DFT results

Compound, Symmetry, Method, E_f [eV atom⁻¹]
ScPSe₂S₂, P1̄, r2SCAN+rVV10, -1.0
lanthanum nickel arsenide (La₅Ni₂As), I4/mcm, r2SCAN, -0.5